HSE predicts that migration of the tin interstitial in BN (F4̄3m, No. 216) (path: the lowest for long-range travel, charge +2) (remark: a rival form or path lies close; not checked against measurements) has an activation volume for migration (positive when the barrier increases with pressure) of 1.4 Å3, a dE_m/dε for in-plane biaxial strain, (001) plane (ε > 0 in tension, min. over orientations) of -143 meV/%, a strain derivative of the migration barrier for biaxial strain in the (001) plane (tensile positive), maximum over orientations of 1 meV/%, a smallest signed change in migration barrier per unit tensile strain over all orientations, uniaxial stress along [110] of -406 meV/% and a largest (most positive) strain coefficient of the migration energy among orientations, under uniaxial tension along [110] of 378 meV/%.